CAN-type SiO2 at 345 K and 1 bar by PBE-D3(BJ) => energy with respect to the quartz polymorph 10.4 kJ/mol per T
CAN-type AlPO4 at 480 K and 6 bar by PBE-D3(BJ) => energy with respect to the quartz polymorph 10.4 kJ/mol per T
LAU-framework GeO₂ at a temperature of 202 K and a pressure of 1 bar by PBE-D3(BJ) => energy with respect to the quartz polymorph 13.6 kJ/mol per T
BPO₄ with the ATS framework at 470 K and 1 bar by PBE-D3(BJ) => energy with respect to the quartz polymorph 2.84 kJ/mol per T
CAN-type AlAsO4 at 395 K and 8 bar by PBE-D3(BJ) => energy with respect to the quartz polymorph 12.6 kJ/mol per T
CAN-GaPO₄ (365 K, 8 bar) by PBE-D3(BJ) => energy with respect to the quartz polymorph 10.3 kJ/mol per T